DFT results

r2SCAN meta-GGA gives Al on Si's site next to S on O's site in alpha-quartz SiO2 [P3221] (charge +1) (remark: such values missed their lab check) a ΔE_B(O 1s) w.r.t. perfect bulk (initial-state approx., 1 atom, 1.1 Å from defect center) of 3.23 eV, a ΔE_B(O 1s) w.r.t. perfect bulk (initial-state approx., 1 atom, 1.9 Å from defect center) of -0.01 eV, a ΔE_B(O 1s) w.r.t. perfect bulk (initial-state approx., 1 atom, 2.1 Å from defect center) of 0.02 eV, a ΔE_B(Si 2p) w.r.t. perfect bulk (initial-state approx., 1 atom, 2.8 Å from defect center) of 1.50 eV, a ΔE_B(Si 2p) w.r.t. perfect bulk (initial-state approx., 1 atom, 3.0 Å from defect center) of 1.06 eV and a ΔE_B(Si 2p) w.r.t. perfect bulk (initial-state approx., 1 atom, 3.1 Å from defect center) of 0.44 eV. r2SCAN meta-GGA predicts that interstitial O in monoclinic ZrO2 [P21/c] (charge -2) (remark: such values missed their lab check) has a ΔE_B(O 1s) w.r.t. perfect bulk (initial-state approx., 1 atom, 2.7 Å from defect center) of -0.25 eV, an initial-state O 1s ΔBE referenced to the defect-free host (1 atom, distance to defect center 3.0 Å, algebraic minimum over 2 nonequivalent sites at that distance) of -0.35 eV, an initial-state O 1s core-level shift (CLS, binding-energy scale) from pristine bulk for one atom in the shell 3.0 Å from the defect center, higher in value of the shell's 2 site classes of -0.29 eV, a ΔE_B(O 1s) w.r.t. perfect bulk (initial-state approx., 1 atom, 3.1 Å from defect center) of -0.24 eV, a ΔE_B(O 1s) w.r.t. perfect bulk (initial-state approx., 1 atom, 4.2 Å from defect center) of -0.47 eV and a ΔE_B(O 1s) w.r.t. perfect bulk (initial-state approx., 1 atom, 4.5 Å from defect center) of -0.58 eV. r2SCAN meta-GGA gives a substitutional Sn impurity at the Hf site next to interstitial O in m-HfO2 (defect charge of -2) (remark: such values missed their lab check) an initial-state O 1s core-level shift (CLS, binding-energy scale) from pristine bulk for one atom in the shell 3.7 Å from the defect center, higher in value of the shell's 2 site classes of -0.33 eV and a ΔE_B(O 1s) w.r.t. perfect bulk (initial-state approx., 1 atom, 4.2 Å from defect center) of -0.68 eV. r2SCAN meta-GGA predicts that a substitutional C impurity at the Al site next to a substitutional F impurity at the O site in corundum (Al2O3) (defect charge of +2) (remark: such values missed their lab check) has a mean initial-state O 1s binding energy shift of 2 atoms at 1.6 Å from the defect centre, relative to the pristine crystal of 3.31 eV, a ΔE_B(O 1s) w.r.t. perfect bulk (initial-state approx., 1 atom, 2.3 Å from defect center) of -0.36 eV, an initial-state O 1s ΔBE referenced to the defect-free host (1 atom, distance to defect center 2.4 Å, algebraic minimum over 2 nonequivalent sites at that distance) of -0.35 eV, an initial-state O 1s core-level shift (CLS, binding-energy scale) from pristine bulk for one atom in the shell 2.4 Å from the defect center, higher in value of the shell's 2 site classes of 3.25 eV, a ΔE_B(O 1s) w.r.t. perfect bulk (initial-state approx., 1 atom, 2.5 Å from defect center) of 1.08 eV and an initial-state O 1s ΔBE referenced to the defect-free host (1 atom, distance to defect center 3.5 Å, algebraic minimum over 2 nonequivalent sites at that distance) of 0.35 eV. r2SCAN meta-GGA gives Sn on Ga's site next to a vacancy of O in InGaZnO4 [P2/m] (Ga and Zn ordered in rows, charge +1, on the O site with 2 Ga at 1.88 to 2.15 Å and 2 Zn at 1.97 Å) (remark: such values missed their lab check) a ΔE_B(O 1s) w.r.t. perfect bulk (initial-state approx., 1 atom, 4.5 Å from defect center) of 0.61 eV.